HSE06 predicts that ZnLuAlSe₄ [I4̄, No. 82] has a calculated lowest direct band-gap energy E_dir of 3.679 eV and an optical transition energy (median) of 6.453 eV. GW (G0W0 from HSE06) gives Cd3HgSe4 [Pmm2] a calculated lowest direct band-gap energy E_dir of 1.042 eV. evGW0@r2SCAN gives TlNbF8 [Amm2] a calculated lowest direct band-gap energy E_dir of 5.625 eV and an optical transition energy (median) of 12.97 eV. M06-2X predicts that InYAl2N4 [P3m1] (+3% biaxial strain in the (0001) plane) has a calculated lowest direct band-gap energy E_dir of 5.100 eV. DD-r2SCANH predicts that LuAlH₆ [R3̄m, No. 166] has a calculated lowest direct band-gap energy E_dir of 4.078 eV. HSE06 gives Pb2HfO4 [I4/mmm] (on the lattice of Ba2HfO4) a calculated lowest direct band-gap energy E_dir of 2.782 eV. PBEsol predicts that K₇Ag₅Sb₄O₁₆ [P2, No. 3] has a calculated lowest direct band-gap energy E_dir of 1.375 eV. GW (G0W0 from HSE06) predicts that Ga2Se2Te [I41md] (+1.5% biaxial strain in the (001) plane, other dimensions held) has a calculated lowest direct band-gap energy E_dir of 3.209 eV.